[SevenNet-0 (machine-learned potential)] Cr3Cu2SbS8 (R-3m): bulk modulus B0 = 73 GPa
[DFT (PBEsol)] zinc antimonate (P-31m): bulk modulus B0 = 137 GPa
[PET-OMat-S (machine-learned potential)] Pb3MnS2Te2 (R-3m): bulk modulus B0 = 47 GPa
[r2SCAN meta-GGA] Sr2AuSn (Amm2), on the lattice of Sr2AuAl: bulk modulus B0 = 43 GPa
[PET-OMAD-S+D3(BJ) (machine-learned potential)] SrTl2P2 (P63/mmc): bulk modulus B0 = 51 GPa
[PET-OMAD-S (machine-learned potential)] TlZnSbBr6 (P312), on the lattice of TlCdSbBr6: bulk modulus B0 = 13 GPa
[PET-OMat-S (machine-learned potential)] Fe2MnCrZr2 (Cmcm): bulk modulus B0 = 109 GPa
[SevenNet-l3i5 (machine-learned potential)] PbCu2AgSe4 (I-42m): bulk modulus B0 = 52 GPa
[DFT (PBEsol)] Ba4SrCdN2Bi2 (Cmmm): bulk modulus B0 = 44 GPa
[PET-OMat-S (machine-learned potential)] Sn3Co2Zr3 (P-62m): bulk modulus B0 = 109 GPa
[PET-OMat-S (machine-learned potential)] GaAl2CuMn2 (I4/mmm): bulk modulus B0 = 131 GPa
[MACE-MPA-0+D3(BJ) (machine-learned potential)] Sr2BiTaO6 (C2/m): bulk modulus B0 = 128 GPa
[DFT (PBEsol)] W4Ta (I4/m): bulk modulus B0 = 299 GPa
[PET-OMAD-S (machine-learned potential)] CdIr3V2 (P4/mmm): bulk modulus B0 = 223 GPa
[PET-OMAD-S (machine-learned potential)] Zn3BeTe3S (R3m): bulk modulus B0 = 56 GPa
[EAM (force field)] Au4Pt4Zr (I4/mmm): bulk modulus B0 = 172 GPa
[DFT (PBEsol)] ZnNi3S4 (P-43m): bulk modulus B0 = 52 GPa
[DFT (PBEsol)] Co3Ti (Pm-3m), keeping the ZrCo3 lattice: bulk modulus B0 = 129 GPa
[MACE-MPA-0 (machine-learned potential)] VGaO2 (R-3m) (remark: doubtful: it relaxed to a cell whose proportions differ from the given one's by over 8%): bulk modulus B0 = 87 GPa
[MACE-MPA-0 (machine-learned potential)] Zr3SiO (Cmcm): bulk modulus B0 = 153 GPa
[SevenNet-0 (machine-learned potential)] RuMn5 (Amm2): bulk modulus B0 = 282 GPa
[DFT (PBEsol)] orthorhombic palladium monosilicide, at 3 GPa: bulk modulus B0 = 187 GPa
[rigid-ion Morse (force field)] NiFe2TiO6 (R3): bulk modulus B0 = 211 GPa
[PET-OMat-S (machine-learned potential)] Pt2Pu (Fd-3m): bulk modulus B0 = 148 GPa